HSE06 ΔSCF on r²SCAN+rVV10 geometries gives a surface Mg atom (bonded to 6 O; 1.1 Å below the surface's top heavy atom; one of 12 alike) of hydroxylated (111)-oriented MgO slab with 13.1 bridged OH groups per nm² (remark: its calibration, in a metal, may not carry over) a binding energy Eb of the magnesium 2p3/2 level with respect to the vacuum level on a scale anchored to one measured peak of 51.70 eV.